| crystal | system | functional | remark | result |
|---|---|---|---|---|
| slab of N-terminated rocksalt TiN(111) (11 atomic layers) sandwiched between two C11b MoSi<sub>2</sub>(110) electrodes | bottom-to-top order, 3:7:3 commensurate interface supercell (surface cells per layer), max. strain 0.8%, layer-to-layer twist of close-packed rows 19°, then 19° | r2SCAN + Landauer transport | this method missed its lab check on sharp joins of pure metals; an idealized interface; sensitive to the cell, as the crystal has few channels | RA 17.3 fΩ m²; electron reflection coefficient R (mean) 66.4 %; area-normalised Landauer conductance, G/A 0.03843 ×10¹⁵ S/m² |
| sigma-3 asymmetric tilt grain boundary (55-1)/(117) with tilt axis [1-10] in fcc Al | - | r2SCAN + Landauer transport | this method missed its lab check | RA 0.243 fΩ m²; average electron reflection coefficient, incident from the (55-1) grain 23.9 %; average electron reflection coefficient, incident from the (117) grain 27.1 %; area-normalised Landauer conductance, G/A 1.052 ×10¹⁵ S/m² |
| the asymmetric 21.8° grain boundary (1 -5 3)/(1 -17 5) (Σ21) in fcc Ir | - | PBEsol + spin-orbit coupling + Landauer transport | the same calculation in r2SCAN missed its lab check | RA 0.517 fΩ m²; average electron reflection coefficient, incident from the (1 -5 3) grain 50.1 %; average electron reflection coefficient, incident from the (1 -17 5) grain 50.2 %; area-normalised Landauer conductance, G/A 0.9698 ×10¹⁵ S/m² |
| the Σ57 (871)[-111] symmetric tilt grain boundary in bcc W | - | PBEsol + spin-orbit coupling + Landauer transport | the same calculation in r2SCAN missed its lab check | RA 1.05 fΩ m²; electron reflection coefficient R (mean) 44.3 %; area-normalised Landauer conductance, G/A 0.4221 ×10¹⁵ S/m² |
| the asymmetric 48.6° grain boundary (2 -5 0)/(-14 -1 8) (Σ87) in fcc Rh | - | LAK + Landauer transport | the same calculation in r2SCAN missed its lab check | RA 0.426 fΩ m²; electron reflection coefficient R (mean) 50.2 %; area-normalised Landauer conductance, G/A 1.180 ×10¹⁵ S/m² |
| (32-52) twin GB in MoP (WC prototype) | - | r2SCAN + Landauer transport | this method missed its lab check on pure metals' clean boundaries | RA 3.10 fΩ m²; electron reflection coefficient R (mean) 66.3 %; area-normalised Landauer conductance, G/A 0.2137 ×10¹⁵ S/m² |
| asymmetric 45° grain boundary (11 -2 -9 -8)/(-3 10 -7 -12) in hcp Ru | - | LAK + Landauer transport | the same calculation in r2SCAN missed its lab check | RA 0.742 fΩ m²; average electron reflection coefficient, incident from the (11 -2 -9 -8) grain 53.4 %; mean electron reflection probability, (-3 10 -7 -12)-grain side 56.5 %; area-normalised Landauer conductance, G/A 0.7412 ×10¹⁵ S/m² |
| interface between bcc molybdenum (110) and fcc aluminum (111) | listed from the bottom up, strained by up to 1.7%, each crystal's close-packed rows turned from the last one's by 12° | r2SCAN + Landauer transport | this method missed its lab check; an idealized interface | RA 1.26 fΩ m²; mean electron reflection probability for incidence from the lower Mo 57.6 %; mean probability of electron backscattering into the upper Al for incidence from that side 64.9 %; area-normalised Landauer conductance, G/A 0.4877 ×10¹⁵ S/m² |
| (10-13)[1-210] symmetric tilt GB in hcp Hf | - | LAK + Landauer transport | the same calculation in r2SCAN missed its lab check | RA 2.11 fΩ m²; electron reflection coefficient R (mean) 53.5 %; area-normalised Landauer conductance, G/A 0.2534 ×10¹⁵ S/m² |
| Σ13(431) symmetric tilt boundary about [-111] in face-centered cubic gold | - | LAK + Landauer transport | the same calculation in r2SCAN missed its lab check | RA 0.152 fΩ m²; electron reflection coefficient R (mean) 11.9 %; area-normalised Landauer conductance, G/A 0.7853 ×10¹⁵ S/m² |
| the hcp Ti(0001) / C54 TiSi2(001) junction | listed from the bottom up, matched at 19:7 surface cells, strained by up to 0.9%, each crystal's close-packed rows turned from the last one's by 11°, with a the shortest axis and c the longest | PBEsol + Landauer transport | the same calculation in r2SCAN missed its lab check on sharp joins of pure metals; an idealized interface; may not be converged; its magnetic state is unsure | RA 3.46 fΩ m²; mean electron reflection probability for incidence from the lower Ti 72.7 %; average electron reflection probability on incidence from the upper TiSi<sub>2</sub> 62.8 %; area-normalised Landauer conductance, G/A 0.1960 ×10¹⁵ S/m² |
| Σ3 (111)[1-10] symmetric tilt grain boundary in CsCl-type RhAl | - | r2SCAN + Landauer transport | this method missed its lab check on pure metals' clean boundaries; may not be converged | RA 1.15 fΩ m²; electron reflection coefficient R (mean) 32.5 %; area-normalised Landauer conductance, G/A 0.2837 ×10¹⁵ S/m² |
| Mo/Ru interface with (001)_bcc ∥ (10-10)_hcp | bottom-to-top order, 7:6 surface-cell match, maximum strain 1.5%, 11° twist between close-packed rows of successive crystals | LAK + Landauer transport | the same calculation in r2SCAN missed its lab check; an idealized interface; a lower structure may exist | RA 1.20 fΩ m²; mean electron reflection probability for incidence from the lower Mo 57.7 %; mean probability of electron backscattering into the upper Ru for incidence from that side 64.4 %; area-normalised Landauer conductance, G/A 0.5066 ×10¹⁵ S/m² |
| Σ3 CSL asymmetric tilt boundary in bcc Ta (GB planes (55-4) and (-1-18), rotation axis [1-10]) | - | r2SCAN + Landauer transport | this method missed its lab check | RA 0.516 fΩ m²; average electron reflection coefficient, incident from the (55-4) grain 46.7 %; average electron reflection coefficient, incident from the (-1-18) grain 48.0 %; area-normalised Landauer conductance, G/A 0.9171 ×10¹⁵ S/m² |
| C54 TiSi<sub>2</sub> 96° (1 1 -3)/(-1 2 0) asymmetric GB | a shortest, c longest | LAK + Landauer transport | the same calculation in r2SCAN missed its lab check on pure metals' clean boundaries; a lower structure may exist | RA 2.29 fΩ m²; average electron reflection coefficient, incident from the (1 1 -3) grain 57.4 %; average electron reflection coefficient, incident from the (-1 2 0) grain 60.2 %; area-normalised Landauer conductance, G/A 0.2561 ×10¹⁵ S/m² |
| Σ31 (7-32)[11-2] symmetric tilt grain boundary in bcc Nb | - | LAK + Landauer transport | the same calculation in r2SCAN missed its lab check | RA 0.552 fΩ m²; electron reflection coefficient R (mean) 50.9 %; area-normalised Landauer conductance, G/A 0.9208 ×10¹⁵ S/m² |
| the asymmetric 27.8° grain boundary (2 -8 7)/(-10 4 1) (Σ13) in fcc Cu | - | r2SCAN + Landauer transport | this method missed its lab check | RA 0.175 fΩ m²; average electron reflection coefficient, incident from the (2 -8 7) grain 17.5 %; average electron reflection coefficient, incident from the (-10 4 1) grain 16.2 %; area-normalised Landauer conductance, G/A 0.9609 ×10¹⁵ S/m² |
| FCC Ir (111)/C40 NbSi<sub>2</sub> (0001) heterostructure | bottom-up layer order, 3:1 surface-cell ratio, up to 0.9% applied strain, close-packed rows parallel | r2SCAN + Landauer transport | this method missed its lab check on sharp joins of pure metals; an idealized interface | RA 2.31 fΩ m²; mean electron reflection probability for incidence from the lower Ir 86.8 %; average electron reflection probability on incidence from the upper NbSi<sub>2</sub> 28.3 %; area-normalised Landauer conductance, G/A 0.2490 ×10¹⁵ S/m² |
| (310) twin GB in NiSi (MnP prototype) | - | r2SCAN + Landauer transport | this method missed its lab check on pure metals' clean boundaries | RA 1.04 fΩ m²; electron reflection coefficient R (mean) 39.4 %; area-normalised Landauer conductance, G/A 0.3772 ×10¹⁵ S/m² |
| CsCl-type RuAl(110) / NaCl-type TaN(111) (3 atomic planes, Ta-terminated) / CsCl-type RuAl(110) junction | bottom-to-top order, 8:12:8 commensurate interface supercell (surface cells per layer), max. strain 3%, layer-to-layer twist of close-packed rows 7°, then 7° | PBEsol + Landauer transport | the same calculation in r2SCAN missed its lab check on sharp joins of pure metals; an idealized interface | RA 2.59 fΩ m²; electron reflection coefficient R (mean) 77.9 %; area-normalised Landauer conductance, G/A 0.3012 ×10¹⁵ S/m² |
| bcc Mo(110)/melt-quenched Ta<sub>2</sub>N/bcc Mo(110) junction with a Ta<sub>2</sub>N thickness of about 10 Å | lowest-energy structure of 3 small-cell samples, stack written from bottom to top, close-packed directions parallel | PBEsol + Landauer transport | the same calculation in r2SCAN missed its lab check on sharp joins of pure metals; a learned potential made the glass; the film has reacted with the leads | RA 3.04 fΩ m²; electron reflection coefficient R (mean) 78.5 %; area-normalised Landauer conductance, G/A 0.2577 ×10¹⁵ S/m² |
| fcc Rh(111) / 4 atomic planes of CsCl-type NiAl(110) / fcc Rh(111) junction | listed from the bottom up, matched at 13:7:13 surface cells, strained by up to 1%, close-packed rows parallel, the two leads twinned | PBEsol + Landauer transport | the same calculation in r2SCAN missed its lab check on sharp joins of pure metals; an idealized interface | RA 1.10 fΩ m²; electron reflection coefficient R (mean) 70.7 %; area-normalised Landauer conductance, G/A 0.6437 ×10¹⁵ S/m² |
| body-centred cubic Mo(110) / H / body-centred cubic Mo(110) stack with H at 12.5 × 10¹⁴ cm⁻² | stack given from the bottom upwards, close-packed rows aligned | r2SCAN + Landauer transport | this method missed its lab check on sharp joins of pure metals; an idealized interface | RA 0.348 fΩ m²; electron reflection coefficient R (mean) 28.7 %; area-normalised Landauer conductance, G/A 0.8249 ×10¹⁵ S/m² |
| the L12 Al3Sc(111) / 3.5 N atoms per nm² / L12 Al3Sc(111) junction | listed from the bottom up, close-packed rows parallel, the two leads twinned | PBEsol + Landauer transport | the same calculation in r2SCAN missed its lab check on sharp joins of pure metals; an idealized interface | RA 1.69 fΩ m²; electron reflection coefficient R (mean) 47.7 %; area-normalised Landauer conductance, G/A 0.2830 ×10¹⁵ S/m² |
| Σ7 (321) twin boundary in B20 CoSi | - | PBEsol + Landauer transport | the same calculation in r2SCAN missed its lab check on pure metals' clean boundaries; sensitive to the cell, as the crystal has few channels; its magnetic state is unsure | RA 31.1 fΩ m²; electron reflection coefficient R (mean) 70.2 %; area-normalised Landauer conductance, G/A 0.02261 ×10¹⁵ S/m² |
| the stacking fault on (1 1 0) with displacement vector 1/4[1 -1 1] in C11b MoSi2 | - | PBEsol + Landauer transport | the same calculation in r2SCAN missed its lab check on pure metals' clean boundaries; sensitive to the cell, as the crystal has few channels | RA 36.7 fΩ m²; electron reflection coefficient R (mean) 81.7 %; area-normalised Landauer conductance, G/A 0.02224 ×10¹⁵ S/m² |
| bcc W(110) / one sheet of graphene / bcc W(110) junction | ordered from the bottom up, 8:11:8 surface-cell coincidence, maximum strain 2%, close-packed rows of each crystal rotated from the preceding one's by 11° then 11°, zigzag rows for the 2D layer | LAK + Landauer transport | the same calculation in r2SCAN missed its lab check on sharp joins of pure metals; an idealized interface; a layer is distorted or partly rebuilt | RA 3.38 fΩ m²; electron reflection coefficient R (mean) 70.5 %; area-normalised Landauer conductance, G/A 0.2087 ×10¹⁵ S/m² |
| (11-21)[1-100] symmetric tilt GB in hcp Os | - | PBEsol + Landauer transport | the same calculation in r2SCAN missed its lab check | RA 0.552 fΩ m²; electron reflection coefficient R (mean) 41.3 %; area-normalised Landauer conductance, G/A 0.7488 ×10¹⁵ S/m² |
| fcc Ir(111) / Al-terminated θ-CuAl2(110) junction | bottom-up layer order, 3:1 surface-cell ratio, up to 2% applied strain, close-packed rows parallel | PBEsol + Landauer transport | the same calculation in r2SCAN missed its lab check on sharp joins of pure metals; an idealized interface | RA 1.59 fΩ m²; mean electron reflection probability for incidence from the lower Ir 77.8 %; average electron reflection probability on incidence from the upper CuAl<sub>2</sub> 54.4 %; area-normalised Landauer conductance, G/A 0.4166 ×10¹⁵ S/m² |